r2SCAN predicts that the (10-10) surface of PtAs [P63/mmc] (6.7 Å film) has a near-Fermi-level density of states (DOS, window half-width ≈ 0.2 eV) of 0.600 states/eV per atom.
PBEsol predicts that Zr4RuPt3Ge4 [Pm, #6] has a mean atomic volume of 16.7 Å³/atom.
HSE12 predicts that the (101) surface of V2Sn [I4/mmm, #139] (slab thickness = 12.1 Å) has a near-Fermi-level density of states (DOS, window half-width ≈ 0.2 eV) of 0.466 states/eV per atom.
r²SCAN+D3(BJ) gives the (10-11) surface of Zr3O2 [R-3c] (9.2 Å film) a computed band gap of 0.00 eV.